Computed values

C6H7N3O3 (P21/c), +1.6% biaxial strain in the (001) plane; r2SCAN+D3(BJ); m_h* (harmonic average over directions): 5.450 m₀; E(ε) − E(0): 0.394 meV atom⁻¹; average in-plane normal stress (+ tensile, − compressive): 0.530 GPa